compound & symmetry & system & method & lattice parameter a [Å] & unit-cell parameter c [Å] & ρ [g/cm^3] & average nearest-neighbor distance [Å] & smallest first-neighbour distance of oxygen [Å] & distance from O to its farthest first-shell neighbor [Å] \\
\hline
SnZnO2 & P4mm & at p = 4.5 GPa & r²SCAN+rVV10 & 3.776 & 4.113 & 6.117 & 2.034 & 1.986 & 2.175 \\